## ZrTiAs [I4/mmm]
PET-OMAD-S (machine-learned potential) results
VRH shear modulus G: 57.70 GPa
VRH Young's modulus: 150.3 GPa
Poisson's ratio (Hill): 0.302
longitudinal sound velocity vl (polycrystalline): 5.440 km/s
S-wave velocity of the polycrystalline material: 2.896 km/s
Debye temperature from elastic constants: 373.1 K

## Fe6Mn2Co [R-3]
MEAM (force field) results
VRH shear modulus G: 77.37 GPa
VRH Young's modulus: 200.6 GPa
frequency of the highest optical mode at Γ in the computed cell: 285.4 cm-1
formation energy referenced to the P-3m1 phases of Fe2Co and Fe2Mn: -18.94 meV per atom
Poisson's ratio (Hill): 0.296
longitudinal sound velocity vl (polycrystalline): 5.816 km/s

## CsAuS2 [P4/mbm]
PET-MAD-S 1.6 (machine-learned potential) results
VRH shear modulus G: 13.89 GPa
VRH Young's modulus: 35.81 GPa
elastic tensor component C11: 36.40 GPa
elastic tensor component C12: 17.60 GPa
elastic tensor component C13: 12.44 GPa
elastic tensor component C33: 123.0 GPa

## BaGe7As3P9 [P1]
SevenNet-l3i5 (machine-learned potential) results
VRH shear modulus G: 17.40 GPa
VRH Young's modulus: 44.21 GPa
frequency of the highest optical mode at Γ in the computed cell: 407.9 cm-1
formation energy referenced to the R-3 phases of BaGe7P12 and BaGe7As12: 12.54 meV per atom
Poisson's ratio (Hill): 0.270
longitudinal sound velocity vl (polycrystalline): 3.657 km/s